Simulation summary

Task: estimate the r2SCAN+D3(BJ) result for Nb2Re2S7Te (Pm) (+1.5% uniaxial strain along [010]).
Answer: hole mass (harmonic mean over directions) 0.968 m_e, energy relative to the unstrained cell 2.567 meV/atom and uniaxial stress, positive in tension 2.800 GPa

Q: What does DFT-PBEsol give for tetragonal Ga₂Se₂Te (I4₁md) ((001) plane strained biaxially by +0.75%)?
A: The hole mass (harmonic mean over directions) is 0.384 m_e, the energy relative to the unstrained cell is 0.470 meV/atom and the mean in-plane stress, positive in tension is 0.443 GPa.

Q: What does HSE12s give for Mn4Pt4Ni (I4/mmm) (remark: not the ground state)?
A: The calculated band gap is 0.00 eV.

Task: estimate the DFT-PBEsol result for monoclinic PtPd₂NiGe₄ (Pm) (+4.5% [001] uniaxial strain).
Answer: calculated band gap 0.00 eV

Q: What does DFT (LDA) give for cubic LiHfRhGe (F4̄3m)?
A: The Poisson's ratio (Hill average) is 0.294, the longitudinal speed of sound in a polycrystal is 5.085 km/s, the transverse speed of sound in a polycrystal is 2.745 km/s and the elastic Debye temperature is 376.0 K.

Task: estimate the DFT-PBEsol result for PbMnWO6 (P312) (spins 90° spiral).
Answer: calculated band gap 1.07 eV

Task: estimate the DFT-r2SCAN result for monoclinic Ti₄CoSe₈ (C2/m).
Answer: density of states within about 0.4 eV of the Fermi level 0.444 states/eV per atom, spin polarisation near the Fermi level -21.37 % and largest spin moment on one atom 1.912 μB

Q: What does PBEsol+DMFT give for Hf3Pt2NiAl3 (P-62m) (+0.8% uniaxial strain along [0001])?
A: The largest lasting moment of a d shell in the paramagnet is 0.023 μB, the largest instantaneous moment of a d shell is 0.991 μB and the mass enhancement of the quasiparticles is 1.020.